DFT results

HSE06//r2SCAN+rVV10 gives hydroxylated monoclinic HfO2(001) with 7.6×10¹⁴ bridging OH/cm², after adsorbing 1.9×10¹⁴ HCl/cm² (1.05 nm² supercell) a shift of the vacuum level from the unmodified surface (against the potential deep in the slab) of 0.46 eV.

rev-vdW-DF2//r2SCAN+rVV10 gives partially F-substituted Si(110):H (one H per top Si atom, 2.4 H nm⁻² exchanged for F) (1.25 nm² supercell) (remark: r2SCAN+rVV10 missed its lab check on level shifts) a shift of the vacuum level from the unmodified surface (against the potential deep in the slab) of 0.42 eV.

rev-vdW-DF2//r2SCAN+rVV10 predicts that hydroxylated α-Al2O3(0001), with 15.3 bridging OH per nm², after replacing 10.2 OH per nm² by Br (1.37 nm² cell) (remark: a rebuilt layer, which a real surface needn't reach) has a shift of the vacuum level from the unmodified surface (against the potential deep in the slab) of 3.90 eV.

r2SCAN+rVV10 gives a rearranged form of bare β-Ga2O3(010), after adsorbing 7.3 HBr per nm² (1.37 nm² cell) (remark: a rebuilt layer, which a real surface needn't reach) a shift of the vacuum level from the unmodified surface (against the potential deep in the slab) of 0.39 eV.

rev-vdW-DF2//r2SCAN+rVV10 gives the originally adsorbate-free (111) facet of bixbyite Y2O3 after an uptake of 1.5 HCl per nm² (1.94 nm² supercell) a shift of the vacuum level from the unmodified surface (against the potential deep in the slab) of 0.16 eV.

HSE06//r2SCAN+rVV10 predicts that β-Si3N4(0001) (6.0 OH/nm², 6.0 NH/nm²) after F substitution of 2.0 OH/nm² (1.50 nm² supercell) (remark: the starting surface has a lower form) has a shift of the vacuum level from the unmodified surface (against the potential deep in the slab) of -0.13 eV.

r2SCAN+rVV10 predicts that AlN(10-10), with one OH on each top Al and one H on each top N, after replacing 1.1 OH per nm² by F (0.93 nm² supercell) (remark: the starting surface has a lower form) has a shift of the vacuum level from the unmodified surface (against the potential deep in the slab) of 0.24 eV.

rev-vdW-DF2//r2SCAN+rVV10 predicts that low (α) cristobalite SiO2(101) with 4.9 nm⁻² single silanols, after Cl substitution of 2.5 nm⁻² OH (1.63 nm² supercell) has a shift of the vacuum level from the unmodified surface (against the potential deep in the slab) of 0.36 eV.

RPBE//r2SCAN+rVV10 gives an F-decorated MoS2 single layer, 5.7 F adatoms per nm² (1.40 nm² supercell) (remark: a rebuilt layer, which a real surface needn't reach; its electronic state is in doubt) a shift of the vacuum level from the unmodified surface (against the potential deep in the slab) of 0.60 eV.

r2SCAN+rVV10 gives initially bare (100)-oriented MgO after a surface uptake of 5.7 × 10¹⁴ HCl/cm² (1.41 nm² supercell) (remark: a rebuilt layer, which a real surface needn't reach) a shift of the vacuum level from the unmodified surface (against the potential deep in the slab) of 2.55 eV.

RPBE//r2SCAN+rVV10 predicts that initially bare anatase TiO2(101), after replacing 5.2 O per nm² by S (1.16 nm² supercell) has a shift of the vacuum level from the unmodified surface (against the potential deep in the slab) of 0.77 eV.

HSE06//r2SCAN+rVV10 gives an initially bare In2O3(111) slab in the bixbyite structure with 5.1 O/nm² removed and 2 F added in place of each (1.78 nm² supercell) (remark: a rebuilt layer, which a real surface needn't reach) a shift of the vacuum level from the unmodified surface (against the potential deep in the slab) of 0.68 eV.

rev-vdW-DF2//r2SCAN+rVV10 gives a rearranged form of fluorinated wurtzite ZnO(10-10), with F, after replacing 0.7 O per nm² by 2 F each (1.34 nm² cell) (remark: a rebuilt layer, which a real surface needn't reach) a shift of the vacuum level from the unmodified surface (against the potential deep in the slab) of -0.16 eV.

RPBE//r2SCAN+rVV10 gives a slab of GaN(0001) passivated with OH on ¾ of its uppermost Ga atoms and H2O on the remaining ¼, at an added HF coverage of 5.7 per nm² (1.05 nm² supercell) (remark: a rebuilt layer, which a real surface needn't reach; the polar slab has an unscreened field; the starting surface has a lower form) a shift of the vacuum level from the unmodified surface (against the potential deep in the slab) of 0.49 eV.

HSE06//r2SCAN+rVV10 gives 4H-SiC(0001) with 1 ML of OH atop Si, after OH-to-Cl exchange at 6.1 sites per nm² (0.98 nm² supercell) (remark: on the hexagonally stacked one of this polytype's two terraces; r2SCAN+rVV10 missed its lab check on level shifts; the starting surface has a lower form) a shift of the vacuum level from the unmodified surface (against the potential deep in the slab) of 0.75 eV.

rev-vdW-DF2//r2SCAN+rVV10 gives initially bare diamond(100), with symmetric dimers (2×1), after adsorbing 23.7 F per nm² (1.01 nm² cell) (remark: a rebuilt layer, which a real surface needn't reach; r2SCAN+rVV10 missed its lab check on level shifts; r2SCAN+rVV10's magnetism here may be an artefact) a shift of the vacuum level from the unmodified surface (against the potential deep in the slab) of 1.59 eV.